Formula & Symmetry & Case & Functional & Remark & Calculated lowest direct band-gap energy E_dir [eV] & measured \\
\hline
SnGeTiSiO8 & I-4m2 & at 10 GPa & PBEsol & - & 1.783 & - \\
zinc-blende gallium(III) arsenide & F-43m & - & GW (G0W0 from PBE) & - & 1.343 & band gap 1.5 eV (0 K) \\
InGaAlN3 & P3m1 & - & PBE0 & - & 2.612 & - \\
AlTaO4 & Pbcn & -3% biaxial strain in the (100) plane & GLLB-SC & - & 6.062 & - \\
Ca3BiCl3 & Pm-3m & - & GW (G0W0 from PBEsol) & - & 3.294 & - \\
ScCu2InO4 & C2/m & - & r²SCAN0 & - & 3.701 & - \\
GeBi3SbTe7 & P3m1 & +1.5% (0001) biaxial strain & HSE06@PBE & doubtful: the step to a band edge, which was taken from another method's bands, may not hold here & 0.441 & - \\
BiInSe2Te & - & two-dimensional (2D) nanosheet, in-plane strain: +1%, biaxial & GLLB-SC & - & 2.072 & - \\
wurtzite aluminum antimonide & - & -2.25% uniaxial deformation along [0001], cell otherwise fixed & LDA & - & 0.789 & unstrained AlSb (F-43m): smallest direct gap 2.27 eV (300 K) \\
HfSn2S6 & C2/m & 1.5 GPa & PBE+D3(BJ) & - & 0.789 & - \\
Sr3HfTiO7 & I4mm & +2.4% biaxial strain in the (001) plane & LDA & - & 1.987 & - \\
Zr3N2O3 & Cmc21 & -1.5% (001) biaxial strain & r²SCAN & - & 3.335 & - \\